Compound & Symmetry & System & Functional & Remark & Result \\
\hline
BaPt$_{2}$Zn$_{2}$ & I4/mmm & at 3 GPa & SG4 & - & density of states within about 0.2 eV of the Fermi level 0.385 states/eV per atom \\
Sc$_{2}$Ru$_{3}$Ir & R$\bar{3}$m & - & r2SCAN & - & volume 16.3 Å³/atom \\
Ti$_{3}$Te$_{5}$Se & R3 & - & rVV10 & - & lowest optical phonon at the zone centre (negative if imaginary) 84.88 cm⁻¹ \\
W$_{2}$P$_{3}$ & P6$_{3}$/mmc & - & HSE06+D3(BJ) & - & calculated band gap 0.00 eV \\
V$_{6}$WPt & I4/mmm & - & r2SCAN & - & density 10.42 g/cm³; mean distance to the nearest neighbour 2.580 Å; lattice constant a 4.243 Å; lattice constant c 12.12 Å; mean distance from the V site to its first shell of neighbours 2.678 Å \\
CdHg2Zn2S5 & I-4m2 & - & MACE-MPA-0 (machine-learned potential) & - & energy of formation -0.49 eV/atom \\
MgPt$_{2}$In & Cmcm & - & r2SCAN+D3(BJ)+SOC & - & volume 16.3 Å³/atom \\
OsPdAs & F$\bar{4}$3m & - & HSE06 & - & energy of formation 0.04 eV/atom \\
BePbSb2 & I-42d & -1% biaxial strain in the (100) plane & PET-OMAD-S (machine-learned potential) & - & volume 28.3 Å³/atom \\
In$_{3}$WTe$_{2}$ & I4/mmm & - & r2SCAN & - & energy of formation 0.42 eV/atom \\
Mn$_{2}$InSbO$_{6}$ & R3 & on the lattice of Mg2InSbO6 & HSE06 & - & calculated band gap 1.64 eV \\
In6NP4As & R3 & +2% biaxial strain in the (0001) plane & SevenNet-l3i5+D3(BJ) (machine-learned potential) & - & volume 24.4 Å³/atom \\
ZrTiSnS$_{6}$ & P3m1 & +2% uniaxial strain along [11-20], other dimensions held & r2SCAN+D3(BJ) & - & calculated band gap 0.65 eV \\
Tl4GeSb2Te & I-42m & - & optB88-vdW & - & density of states within about 0.2 eV of the Fermi level 0.138 states/eV per atom \\
Mg4LaSi3 & P4/mmm & - & r2SCAN & - & density 3.112 g/cm³; mean distance to the nearest neighbour 2.709 Å; lattice constant a 4.455 Å; lattice constant c 8.613 Å; mean distance from the Si site to its first shell of neighbours 2.650 Å \\
GaAl$_{4}$As$_{3}$Sb$_{2}$ & R3m & - & optPBE-vdW & - & calculated smallest direct gap 0.529 eV \\
Au$_{2}$GeSSe$_{2}$ & Cmc2$_{1}$ & - & PBEsol & without LO-TO splitting & top optical phonon 375 cm-1 \\
Cd$_{4}$HgSeTe$_{4}$ & I$\bar{4}$ & - & r2SCAN0+SOC & - & volume 33.3 Å³/atom \\
KLiIn2Se4 & I-4 & - & DD-r2SCANH & - & calculated smallest direct gap 2.955 eV \\
Nb$_{2}$Rh & I4/mcm & - & AM05 & - & density of states within about 0.2 eV of the Fermi level 0.824 states/eV per atom \\
Pb2Zn2SSe3 & R3m & on the lattice of Hg2Zn2SSe3 & HISS+SOC & - & calculated smallest direct gap 1.182 eV \\
RbHgInBr$_{6}$ & P312 & - & rVV10 & doubtful: it includes the strain energy of another functional's geometry & energy of formation -1.13 eV/atom \\
LiY$_{2}$AuO$_{2}$Te$_{2}$ & P$\bar{4}$m2 & +2.4% uniaxial strain along [100], other dimensions held & evGW0@r2SCAN & - & calculated smallest direct gap 2.143 eV \\
V$_{2}$Mo$_{3}$ & R$\bar{3}$m & - & r2SCAN & - & lattice constant a 4.340 Å; lattice constant c 13.44 Å; density 8.855 g/cm³; mean distance to the nearest neighbour 2.652 Å \\